DFT-r2SCAN run on B1 N1 Ti2 (Cmcm, no. 63), (0 0 1) slab, 6.0 Å thick layer finished: mean nearest-neighbour distance = 1.938 Å, film thickness (nucleus to nucleus) = 4.629 Å, shortest nearest-neighbor distance = 1.747 Å
DFT-PBEsol run on Ag1 Br4 Cl1 Pb2 (C2/m, no. 12), (1 0 0) slab, 17.8 Å thick layer finished: mean nearest-neighbour distance = 2.803 Å, film thickness (nucleus to nucleus) = 17.71 Å, shortest nearest-neighbor distance = 2.546 Å
v2-sregTM run on Ag2Al (P4/nmm) (remark: doubtful) finished: D(E) averaged from about 0.2 eV below to about 0.2 eV above E_F = 0.306 states/eV per atom
HISS+SOC run on S1 Se2 Zn3 (I-4m2, no. 119), (1 0 0) slab, 3.9 Å thick layer finished: E_vac − E_CBM = 2.87 eV
DFT-r2SCAN run on Ag1 Au1 Sc1 (P4/nmm, no. 129), (1 0 0) slab, 8.8 Å thick layer finished: work function Φ = 3.84 eV
DFT-PBEsol run on In7 P4 Sb3 (P1, no. 1), neutral Sb on the P site (site 4 of 4), supercell size: 28 atoms finished: calculated energy separation between the highest filled and lowest empty states = 0.000 eV
DFT-HSE06 run on Nb1 W1 (Amm2, no. 38) finished: D(E) averaged from about 0.2 eV below to about 0.2 eV above E_F = 0.583 states/eV per atom
DFT-HSE06 run on CuAlSe2 (P42/m), (101) surface, 12.5 Å film finished: valence band maximum below the vacuum level = 6.59 eV
DFT-PBEsol run on C1 Ti3 (Immm, no. 71) finished: heat of formation = -0.45 eV per atom
DFT-PBEsol run on SrNiO3 (Pm-3m), Zn substituting for Ni, 1 in 8 (remark: doubtful) finished: substitution energy E_sub = -0.34 eV
optB88-vdW run on ST12 Si finished: 50th-percentile optical transition energy = 2.919 eV
DFT-r2SCAN run on Au1 Co8 (I4/mmm, no. 139), (0 0 1) slab, 3.5 Å thick layer finished: work function Φ = 4.55 eV